Within r2SCAN shifted to the HSE06 gap, Ba$_7$BrClF$_{12}$ (P$\bar{6}$, No. 174) is found to have an absorption threshold for vertical transitions at α = 1 μm⁻¹ of 7.25 eV, a theoretical absorption onset relative to the band gap of 0.24 eV, an absorption threshold for vertical transitions at α = 10 μm⁻¹ of 8.43 eV, a direct contribution to the absorption coefficient at 589 nm of 0.00 per μm and a maximum theoretical PV efficiency for a 0.5-micrometer-thick absorber (direct absorption only) of 0.0 %.
Within r2SCAN+rVV10 shifted to the HSE06 gap, GdHI$_2$ (P6$_3$/mmc, No. 194) is found to have an absorption threshold for vertical transitions at α = 1 μm⁻¹ of 3.95 eV, a theoretical absorption onset relative to the band gap of 0.25 eV, an absorption threshold for vertical transitions at α = 10 μm⁻¹ of 4.57 eV, a direct contribution to the absorption coefficient at 589 nm of 0.00 per μm and a maximum theoretical PV efficiency for a 0.5-micrometer-thick absorber (direct absorption only) of 0.1 %.
Within r2SCAN+rVV10 shifted to the HSE06 gap, C10H8O2 (P21) is found to have an absorption threshold for vertical transitions at α = 1 μm⁻¹ of 3.86 eV, a theoretical absorption onset relative to the band gap of 0.17 eV, an absorption threshold for vertical transitions at α = 10 μm⁻¹ of 3.96 eV, a direct contribution to the absorption coefficient at 589 nm of 0.00 per μm and a maximum theoretical PV efficiency for a 0.5-micrometer-thick absorber (direct absorption only) of 0.1 %.
Within r2SCAN shifted to the HSE06 gap, KTl(CN)$_4$ (I4$_1$/a, No. 88) is found to have an absorption threshold for vertical transitions at α = 1 μm⁻¹ of 7.27 eV, a theoretical absorption onset relative to the band gap of 0.13 eV, an absorption threshold for vertical transitions at α = 10 μm⁻¹ of 7.31 eV, a direct contribution to the absorption coefficient at 589 nm of 0.00 per μm and a maximum theoretical PV efficiency for a 0.5-micrometer-thick absorber (direct absorption only) of 0.0 %.
Within r2SCAN+rVV10 shifted to the HSE06 gap, Rb$_3$Ce$_2$YSe$_6$ (C2/m, No. 12) is found to have an absorption threshold for vertical transitions at α = 1 μm⁻¹ of 3.23 eV, a theoretical absorption onset relative to the band gap of 0.29 eV, an absorption threshold for vertical transitions at α = 10 μm⁻¹ of 5.11 eV, a direct contribution to the absorption coefficient at 589 nm of 0.00 per μm and a maximum theoretical PV efficiency for a 0.5-micrometer-thick absorber (direct absorption only) of 1.5 %.
Within r2SCAN+rVV10 shifted to the HSE06 gap, FrK$_2$At$_3$ (P$\bar{3}$m1, No. 164) is found to have an absorption threshold for vertical transitions at α = 1 μm⁻¹ of 3.81 eV, a theoretical absorption onset relative to the band gap of 0.04 eV, an absorption threshold for vertical transitions at α = 10 μm⁻¹ of 4.82 eV, a direct contribution to the absorption coefficient at 589 nm of 0.00 per μm and a maximum theoretical PV efficiency for a 0.5-micrometer-thick absorber (direct absorption only) of 0.2 %.
FrGdMnSe3 (Cmcm) was studied in r2SCAN+rVV10 shifted to the HSE06 gap, where its absorption threshold for vertical transitions at α = 1 μm⁻¹ equals 3.14 eV, its theoretical absorption onset relative to the band gap equals 0.18 eV, its absorption threshold for vertical transitions at α = 10 μm⁻¹ equals 3.44 eV, its direct contribution to the absorption coefficient at 589 nm equals 0.00 per μm and its maximum theoretical PV efficiency for a 0.5-micrometer-thick absorber (direct absorption only) equals 3.2 %.
Ca$_3$CoScO$_6$ (R$\bar{3}$c, No. 167) was studied in r2SCAN+U shifted to the HSE06 gap, where its absorption threshold for vertical transitions at α = 1 μm⁻¹ equals 4.81 eV, its theoretical absorption onset relative to the band gap equals 0.18 eV, its absorption threshold for vertical transitions at α = 10 μm⁻¹ equals 5.05 eV, its direct contribution to the absorption coefficient at 589 nm equals 0.00 per μm and its maximum theoretical PV efficiency for a 0.5-micrometer-thick absorber (direct absorption only) equals 0.0 %.
Within r2SCAN shifted to the HSE06 gap, Rb$_2$Te$_2$O$_7$ (Pbam, No. 55) is found to have an absorption threshold for vertical transitions at α = 1 μm⁻¹ of 3.34 eV, a theoretical absorption onset relative to the band gap of 0.72 eV, an absorption threshold for vertical transitions at α = 10 μm⁻¹ of 4.11 eV, a direct contribution to the absorption coefficient at 589 nm of 0.00 per μm and a maximum theoretical PV efficiency for a 0.5-micrometer-thick absorber (direct absorption only) of 1.6 %.
Within r2SCAN shifted to the HSE06 gap+SOC, Bi$_2$TiO$_5$ (C2/c, No. 15) is found to have an absorption threshold for vertical transitions at α = 1 μm⁻¹ of 3.66 eV, a theoretical absorption onset relative to the band gap of 0.04 eV, an absorption threshold for vertical transitions at α = 10 μm⁻¹ of 3.92 eV, a direct contribution to the absorption coefficient at 589 nm of 0.00 per μm and a maximum theoretical PV efficiency for a 0.5-micrometer-thick absorber (direct absorption only) of 0.6 %.
Within r2SCAN+U shifted to the HSE06 gap, ZnNiGe2O6 (P21/c) is found to have an absorption threshold for vertical transitions at α = 1 μm⁻¹ of 4.54 eV, a theoretical absorption onset relative to the band gap of 0.77 eV, an absorption threshold for vertical transitions at α = 10 μm⁻¹ of 5.37 eV, a direct contribution to the absorption coefficient at 589 nm of 0.00 per μm and a maximum theoretical PV efficiency for a 0.5-micrometer-thick absorber (direct absorption only) of 0.0 %.
YTiF$_6$ (Immm, No. 71) was studied in r2SCAN+U shifted to the HSE06 gap, where its absorption threshold for vertical transitions at α = 1 μm⁻¹ equals 3.34 eV, its theoretical absorption onset relative to the band gap equals 0.25 eV, its absorption threshold for vertical transitions at α = 10 μm⁻¹ equals 6.16 eV, its direct contribution to the absorption coefficient at 589 nm equals 0.00 per μm and its maximum theoretical PV efficiency for a 0.5-micrometer-thick absorber (direct absorption only) equals 0.5 %.
Within r2SCAN shifted to the HSE06 gap, Na3LiBe2F8 (P21/c) is found to have an absorption threshold for vertical transitions at α = 1 μm⁻¹ of 9.84 eV, a theoretical absorption onset relative to the band gap of 0.27 eV, an absorption threshold for vertical transitions at α = 10 μm⁻¹ of 10.28 eV, a direct contribution to the absorption coefficient at 589 nm of 0.00 per μm and a maximum theoretical PV efficiency for a 0.5-micrometer-thick absorber (direct absorption only) of 0.0 %.
ThBrCl3 (Cmcm) was studied in r2SCAN+rVV10 shifted to the HSE06 gap, where its absorption threshold for vertical transitions at α = 1 μm⁻¹ equals 4.39 eV, its theoretical absorption onset relative to the band gap equals 0.17 eV, its absorption threshold for vertical transitions at α = 10 μm⁻¹ equals 4.63 eV, its direct contribution to the absorption coefficient at 589 nm equals 0.00 per μm and its maximum theoretical PV efficiency for a 0.5-micrometer-thick absorber (direct absorption only) equals 0.0 %.
Within r2SCAN+U shifted to the HSE06 gap, Na$_2$ZnCoF$_6$ (P2$_1$/c, No. 14) is found to have an absorption threshold for vertical transitions at α = 1 μm⁻¹ of 6.74 eV, a theoretical absorption onset relative to the band gap of 1.72 eV, an absorption threshold for vertical transitions at α = 10 μm⁻¹ of 7.87 eV, a direct contribution to the absorption coefficient at 589 nm of 0.00 per μm and a maximum theoretical PV efficiency for a 0.5-micrometer-thick absorber (direct absorption only) of 0.0 %.
KInP$_2$S$_7$ (C2, No. 5) was studied in r2SCAN+rVV10 shifted to the HSE06 gap, where its absorption threshold for vertical transitions at α = 1 μm⁻¹ equals 3.35 eV, its theoretical absorption onset relative to the band gap equals 0.18 eV, its absorption threshold for vertical transitions at α = 10 μm⁻¹ equals 3.70 eV, its direct contribution to the absorption coefficient at 589 nm equals 0.00 per μm and its maximum theoretical PV efficiency for a 0.5-micrometer-thick absorber (direct absorption only) equals 2.1 %.